Calculated properties

We ran PET-OMat-S (machine-learned potential) on TaW$_{2}$C$_{3}$ (tantalum tungsten carbide) (space group #6) and found that its V/N is 10.9 Å^3/atom. We ran AM05 on face-centered cubic Ru and found that its DOS near E$_{F}$ (about ±0.2 eV) is 1.105 states/eV per atom and its mean Fermi velocity ⟨v$_{F}$⟩ is 6.637 10⁵ m/s. When the (110) surface of chalcopyrite CuAlS2 (space group I-42d) (7.5 Å film) is calculated with r2SCAN+D3(BJ) (remark: doubtful: it includes the strain energy of another functional's geometry), the E$_{surf}$ is 0.81 J m⁻². When a neutral vacancy on the magnesium sublattice in MgZnO$_{2}$ (magnesium zinc oxide) (space group #156) (36-atom simulation cell) is calculated with DFT-PBEsol, the cell spin magnetic moment is 1.962 Bohr magnetons and the maximum atom-resolved spin moment is 0.241 Bohr magnetons.